β-silicon nitride [P6_3/m], complex of phosphorus replacing silicon and an interstitial oxygen atom, net spin 1 μB at charge 0 and 0 μB at charge -1; DD-r2SCAN (remark: it has rearranged away from the named sites); (0/−) acceptor level above the valence band 2.28 eV; (0/−) acceptor level below the conduction band 4.68 eV
monoclinic hafnium oxide [P2_1/c], complex of indium replacing hafnium and an oxygen vacancy, in its lowest form at each charge; HSEsol (remark: not checked against measurements); (2+/+) double donor level above the valence band 0.18 eV; pressure coefficient of ε(+2/+1) − EV -1 meV/GPa; shift per unit pressure of the (+2/+1) trap depth measured from the conduction band edge, EC − ET 13 meV/GPa
NH3 on S's site in free-standing monolayer 2H-WS2; dielectric-dependent range-separated hybrid r2SCAN (remark: the same atoms are lower as another defect; such values missed their lab check); (+/0) donor level above the valence band 0.67 eV; (+/0) donor level below the conduction band 2.25 eV; (+1/0) charge transition level relative to the vacuum level -5.76 eV; (0/−) acceptor level above the valence band 2.32 eV; (0/−) acceptor level below the conduction band 0.61 eV; (0/-1) charge transition level relative to the vacuum level -4.11 eV
IGZO [P2/m], complex of silicon replacing gallium and an indium vacancy, with its cations ordered, on the In site with 6 O neighbours at a mean 2.19 Å, net spin 2 μB at charge 0 and 1 μB at charge -1; HSE06 hybrid DFT (remark: one charge is never the lowest (negative U); the same atoms are lower as another defect); (0/−) acceptor level above the valence band 1.01 eV; (0/−) acceptor level below the conduction band 2.01 eV
zinc oxide, complex of copper replacing zinc and sulfur replacing oxygen, in its lowest form at each charge; r2SCAN meta-GGA (remark: its two charges lie on unlike sites or axes; one charge would lose its carrier to a band; not checked against measurements); (2+/+) double donor level above the valence band -1.06 eV; pressure coefficient of ε(+2/+1) − EV -63 meV/GPa; shift per unit pressure of the (+2/+1) trap depth measured from the conduction band edge, EC − ET 73 meV/GPa
monoclinic gallium oxide, complex of beryllium replacing gallium and zirconium replacing gallium, in its lowest form at each charge; HSE06 hybrid DFT (remark: its two charges lie on unlike sites or axes; not checked against measurements); (+/0) donor level above the valence band 0.69 eV; pressure coefficient of ε(+1/0) − EV -16 meV/GPa; shift per unit pressure of the (+1/0) trap depth measured from the conduction band edge, EC − ET 62 meV/GPa
HfZrO4 [Pc], Ga on Hf's site next to a vacancy of O, on the O site with 2 Hf + 1 Zr neighbours at a mean 2.11 Å, net spin 1 μB at charge -2 and 0 μB at charge -3; HSE06 hybrid DFT (remark: it has rearranged away from the named sites); (2−/3−) triple acceptor level above the valence band 5.18 eV; (2−/3−) triple acceptor level below the conduction band 0.44 eV
silicon, complex of bismuth on a lattice site and platinum on a lattice site, net spin 1 μB at charge 0 and 0 μB at charge -1, in a metastable form at charge -1; HISS (remark: the spin is unsure; this method missed its lab check); (0/−) acceptor level above the valence band 1.06 eV; (0/−) acceptor level below the conduction band 0.36 eV
3C-silicon carbide [F-43m], scandium replacing silicon, net spin 1 μB at charge 0 and 0 μB at charge -1; HISS (remark: this method missed its lab check); (0/−) acceptor level above the valence band 0.81 eV; (0/−) acceptor level below the conduction band 1.94 eV [experiment: SiC (6H, P63mc): defect level above the valence band = 0.55 eV (for Sc, acceptor, thermal ionisation energy, one of two values, Hall or admittance spectroscopy); SiC (phase not stated): defect level above the valence band = 0.5 eV (for Sc, acceptor, thermal activation energy at low concentration)]
rhombohedral yttrium oxyfluoride, silver replacing yttrium; r2SCAN with HSE06 band edges (remark: less sure for a partly filled d or f shell; the host's gap may be too narrow); (0/−) acceptor level above the valence band 1.72 eV; (0/−) acceptor level below the conduction band 4.92 eV; (−/2−) double acceptor level above the valence band 2.73 eV; (−/2−) double acceptor level below the conduction band 3.91 eV
B-niobium pentoxide [C2/c], nitrogen replacing oxygen, on the 8f site with 2 Nb neighbours at a mean 1.94 Å; HSE06 hybrid DFT (remark: an unsure finite-size correction; the host's gap is unsure; not checked against measurements); (7+/5+) transition level above the valence band 1.62 eV; (7+/5+) transition level below the conduction band 2.46 eV
2H-molybdenum diselenide, gadolinium replacing molybdenum; G0W0@r2SCAN + r2SCAN+rVV10 relaxation energies (remark: a charge may not be stable; not converged with the cell's size; not checked against measurements; 4f levels left out); (2−/3−) triple acceptor level above the valence band 1.29 eV
added Zr atom in a-SiN:H (H content 20 at.%), mean over cells' lowest sites; DD-PBE0 on r2SCAN geometries (remark: not checked against measurements; the glass is a bond-switching model); (4+/3+) transition level above the valence band 1.36 eV; (3+/2+) triple donor level above the valence band 1.40 eV
cubic La2O3 [Ia-3], Si on O's site; DD-RSH-CAM (remark: r2SCAN misplaces the host's 4f levels; the host's gap may be too wide); (5+/3+) transition level above the valence band 4.26 eV; (5+/3+) transition level below the conduction band 1.95 eV; (0/2−) transition level above the valence band 5.32 eV; (0/2−) transition level below the conduction band 0.89 eV
YAG (Y3Al5O12) [Ia-3d], Re on Y's site; HSE06 hybrid DFT (remark: spin-orbit coupling matters here, and is left out; less sure for a partly filled d or f shell; the host's gap may be too narrow); (3+/2+) triple donor level above the valence band 1.29 eV; (3+/2+) triple donor level below the conduction band 4.99 eV; (2+/+) double donor level above the valence band 2.56 eV; (2+/+) double donor level below the conduction band 3.72 eV; (+/0) donor level above the valence band 3.95 eV; (+/0) donor level below the conduction band 2.33 eV
BN [F-43m], N on B's site, net spin 1 μB at charge +1 and 0 μB at charge 0; HISS (remark: this method missed its lab check); (+/0) donor level above the valence band 3.16 eV; (+/0) donor level below the conduction band 3.50 eV
aluminum nitride, complex of boron replacing aluminum and an interstitial hydrogen atom, net spin 1 μB at charge 0 and 0 μB at charge -1, in a metastable form at charge -1; HISS (remark: one charge is never the lowest (negative U); this method missed its lab check); (0/−) acceptor level above the valence band 5.47 eV; (0/−) acceptor level below the conduction band 1.14 eV
Al7BN8 [Cm], interstitial palladium atom, an ordered alloy; r2SCAN with HSE06 band edges (remark: a lower state may be missing; less sure for a partly filled d or f shell; a charge may not be stable; an unsure finite-size correction; the host's gap may be too narrow); (4+/2+) transition level above the valence band 0.28 eV; (4+/2+) transition level below the conduction band 4.81 eV
adsorbed In atom (In_ad) on free-standing monolayer 1T-PtS2; HSE06 hybrid DFT (remark: such values missed their lab check); (+/0) donor level above the valence band 1.89 eV; (+/0) donor level below the conduction band 0.80 eV; (+1/0) charge transition level relative to the vacuum level -5.13 eV
PZT 50/50 [R3m], palladium replacing lead, on the 3a site with 9 O neighbours at a mean 2.77 Å; DD-RSH-CAM (remark: a lower state may be missing; less sure for a partly filled d or f shell); (0/−) acceptor level above the valence band 2.55 eV; (0/−) acceptor level below the conduction band 1.86 eV; (−/2−) double acceptor level above the valence band 3.42 eV; (−/2−) double acceptor level below the conduction band 1.00 eV
cubic diamond (carbon), complex of aluminum on a lattice site and an interstitial hydrogen atom, net spin 1 μB at charge -1 and 0 μB at charge -2; HSE06 hybrid DFT (remark: the pair isn't bound at some charges); (−/2−) double acceptor level above the valence band 4.89 eV; (−/2−) double acceptor level below the conduction band 0.40 eV
alpha-quartz silica [P3_221], complex of carbon replacing oxygen and an interstitial copper atom, net spin 1 μB at charge 0 and 0 μB at charge -1, in a metastable form at charge -1; HISS (remark: this method missed its lab check); (0/−) acceptor level above the valence band 6.40 eV; (0/−) acceptor level below the conduction band 2.57 eV
rhombohedral BaTiO3 [R3m], Au on Ba's site; r2SCAN with HSE06 band edges (remark: spin-orbit coupling matters here, and is left out; less sure for a partly filled d or f shell; the carriers may be the host's own; a charge may not be stable; the host's gap is unsure; this method missed its lab check); (3+/2+) triple donor level above the valence band 0.35 eV; (3+/2+) triple donor level below the conduction band 3.61 eV; (2+/+) double donor level above the valence band 0.37 eV; (2+/+) double donor level below the conduction band 3.59 eV
gallium phosphide, complex of sulfur replacing phosphorus and an interstitial hydrogen atom, in its lowest form at each charge; DD-r2SCAN (remark: the pair may not be bound; not checked against measurements); (2+/0) transition level above the valence band 0.62 eV; pressure coefficient of ε(+2/0) − EV -26 meV/GPa; shift per unit pressure of the (+2/0) trap depth measured from the conduction band edge, EC − ET 8 meV/GPa
α-quartz germanium dioxide [P3_121], sulfur replacing oxygen, net spin 0 μB at charge +2 and 1 μB at charge +1, in a metastable form at charge +2; r2SCAN meta-GGA (remark: the same atoms are lower as another defect; this method missed its lab check); (2+/+) double donor level above the valence band 0.15 eV; (2+/+) double donor level below the conduction band 4.06 eV
adsorbed Ni atom (Ni_ad) on free-standing monolayer 1T-SnSe2; rev-vdW-DF2 (remark: at one charge the adatom has sunk in, nearly as a split interstitial; such values missed their lab check); (2+/+) double donor level above the valence band -0.57 eV; (2+/+) double donor level below the conduction band 1.29 eV; (+2/+1) charge transition level relative to the vacuum level -6.75 eV
ordered Ga0.5Al0.5Sb [P-4m2], molybdenum replacing gallium, an ordered alloy; r2SCAN+rVV10 with HSE06 band edges (remark: spin-orbit coupling matters here, and is left out; less sure for a partly filled d or f shell; a charge may not be stable); (0/−) acceptor level above the valence band 1.08 eV; (0/−) acceptor level below the conduction band 0.01 eV
ordered In0.25Al0.75As [P-43m], hydrogen replacing arsenic, an ordered alloy; G0W0@r2SCAN + r2SCAN relaxation energies (remark: not converged with the cell's size; not checked against measurements); (2+/0) transition level above the valence band 0.78 eV; (0/−) acceptor level above the valence band 1.75 eV; (−/2−) double acceptor level above the valence band 1.86 eV
excess Pt atom in non-crystalline InGaZnO4, mean over cells' lowest sites; HSE06 on r2SCAN geometries (remark: not checked against measurements; a learned potential made the glass); (4+/2+) transition level above the valence band 0.92 eV
zircon-type ZrSiO4, interstitial silver atom; G0W0@r2SCAN + r2SCAN relaxation energies (remark: a lower state may be missing; less sure for a partly filled d or f shell; the carriers may be the host's own; the host's gap may be too narrow; not converged with the cell's size; not checked against measurements); (2+/+) double donor level above the valence band 1.35 eV; (+/−) transition level above the valence band 5.63 eV
rhombohedral lanthanum aluminate, cobalt replacing aluminum, net spin 2 μB at charge 0 and 3 μB at charge -1, in a metastable form at charge 0; HSE06 hybrid DFT (remark: a lower electronic state was found); (0/−) acceptor level above the valence band 2.06 eV; (0/−) acceptor level below the conduction band 3.41 eV
dysprosium oxide [Ia-3], bromine replacing oxygen; DD-RSH-CAM (remark: a lower state may be missing; the host's gap may be too wide; this method missed its lab check; 4f levels left out); (+/0) donor level above the valence band 5.67 eV; (+/0) donor level below the conduction band 1.06 eV; (0/−) acceptor level above the valence band 6.39 eV; (0/−) acceptor level below the conduction band 0.34 eV